First-principles data

[RPBE] hexagonal BiY4Sb3 (space group #194): ΔE_H* − ΔE_CO* from RPBE = 0.75 eV